Calculations on a neutral Al vacancy (site 6 of 6) in InAl6Sb7 [R3m] (42-atom cell, from the pure elements) with BEEF-vdW (remark: doubtful: it includes the strain energy of another functional's geometry) yield an E_form of 2.20 eV.
With optPBE-vdW, we obtain for a neutral magnesium vacancy in monoclinic MgAu2O4 (magnesium gold oxide) [C2/c] (28-atom cell, from the pure elements) (remark: doubtful: it includes the strain energy of another functional's geometry) an E_form of 8.53 eV.
Calculations on neutral hydrogen in an interstitial position in trigonal Cd2ZnSSe2 [P3m1] (36-atom cell, from the pure elements) with HSE06 (remark: doubtful: it includes the strain energy of another functional's geometry) yield an E_form of 2.47 eV.
Calculations on a neutral Si-on-Au antisite in LaYAuSi3 [Fmmm] (24-atom cell, from the pure elements) with r2SCAN (remark: doubtful) yield an E_form of 1.42 eV.
Calculations on a neutral Co vacancy in a sheet of CoCl3 (32-atom cell, Cl-rich) with r2SCAN+rVV10 (remark: doubtful: the cell isn't fully relaxed) yield an E_form of 2.35 eV.
Calculations on a neutral boron vacancy in monoclinic SrZnB2O5 [C2] (27-atom cell, from the pure elements) with r2SCAN yield an E_form of 8.80 eV.
Calculations on a neutral molybdenum vacancy (next to 5 S and 1 Se) in monoclinic NbMo3S7Se [Cm] (24-atom cell, from the pure elements) with r2SCAN (remark: doubtful: it includes the strain energy of another functional's geometry) yield an E_form of 6.06 eV.
Calculations on a neutral Pt-on-Sn antisite (6-fold site) in Pt2AgSn4 [R-3m] (28-atom cell, from the pure elements) with r2SCAN (remark: doubtful: it includes the strain energy of another functional's geometry) yield an E_form of 0.77 eV.
With r2SCAN, we obtain for neutral nitrogen in an interstitial position in trigonal Zr3IrRh2Zn3 intermetallic [P31m] (27-atom cell, from the pure elements) an E_form of -1.31 eV.
Calculations on a neutral Au vacancy (next to 8 Al and 3 Au) in CoAu3Al6 [P3m1] (40-atom cell, from the pure elements) with optB86b-vdW (remark: doubtful: it includes the strain energy of another functional's geometry) yield an E_form of 1.13 eV.
Calculations on neutral antisite palladium on the gold sublattice in tetragonal Pd2AuZn3 intermetallic [P4/mmm] (24-atom cell, from the pure elements) with HSE06 (remark: doubtful: it includes the strain energy of another functional's geometry) yield an E_form of -1.03 eV.
With SevenNet-0 (machine-learned potential), we obtain for neutral antisite rhodium on the molybdenum sublattice in orthorhombic MoRh2 intermetallic [Cmcm] (36-atom cell, Rh-rich) an E_form of -0.15 eV.
Calculations on neutral antisite copper on the silver sublattice in orthorhombic Au4AgCu2 intermetallic [Pbam] (28-atom cell, from the pure elements) with r2SCAN yield an E_form of 0.20 eV.
With rev-vdW-DF2, we obtain for a neutral oxygen vacancy (site 8 of 8) in monoclinic ordered Mg0.125Zn0.875O [Cm] (32-atom cell, from the pure elements) (remark: doubtful: it includes the strain energy of another functional's geometry) an E_form of 3.89 eV.
Calculations on neutral antisite tellurium on the arsenic sublattice in tetragonal Pd7ZnAs2Te2 [I4/mmm] (24-atom cell, from the pure elements) with PET-OMat-S (machine-learned potential) yield an E_form of 0.06 eV.
With PBEsol, we obtain for a neutral silicon vacancy (site 2 of 6) in monoclinic ordered Ge0.5Si3Sn0.5C3 [Cm] (28-atom cell, from the pure elements) (remark: doubtful: it relaxed to a cell whose proportions differ from the given one's by over 8%) an E_form of 0.75 eV.
With LDA, we obtain for a neutral lanthanum vacancy (15-fold site) in monoclinic La3GaO (lanthanum gallium oxide) [C2/m] (30-atom cell, from the pure elements) (remark: doubtful: it includes the strain energy of another functional's geometry) an E_form of 2.60 eV.
Calculations on a neutral tantalum interstitial in orthorhombic TaWMoP3 (tantalum tungsten molybdenum phosphide) [Pmm2] (48-atom cell, from the pure elements) with r2SCAN yield an E_form of 6.86 eV.
Calculations on a neutral nitrogen vacancy (site 2 of 3) in orthorhombic K2BaCuN6O12 [Fmmm] (44-atom cell, from the pure elements) with HSE06 (remark: doubtful: the cell isn't fully relaxed) yield an E_form of 1.06 eV.
Calculations on a neutral Pt-on-Fe antisite in Fe4Pt4Ni5 [P-1] (26-atom cell, from the pure elements) with LDA (remark: doubtful: it includes the strain energy of another functional's geometry) yield an E_form of -0.22 eV.
With HSE06, we obtain for a neutral As vacancy (next to 4 Al) in InAl5As6 [C2] (48-atom cell, from the pure elements) an E_form of 4.59 eV.
Calculations on a neutral rhodium vacancy (site 3 of 3) in orthorhombic Sr3Rh8B6 (strontium rhodium boride) [Fmmm] (34-atom cell, from the pure elements) with r2SCAN+SOC (remark: doubtful: it includes the strain energy of another functional's geometry) yield an E_form of 2.81 eV.
Calculations on a neutral titanium vacancy (site 2 of 2) in rhombohedral TiNbC (titanium niobium carbide) [R3m] (24-atom cell, from the pure elements) with r2SCAN yield an E_form of 4.53 eV.
With BEEF-vdW, we obtain for a neutral Cd vacancy (site 2 of 3) in Cd5Se3Te2 [I-4m2] (30-atom cell, from the pure elements) (remark: doubtful: it includes the strain energy of another functional's geometry) an E_form of 2.64 eV.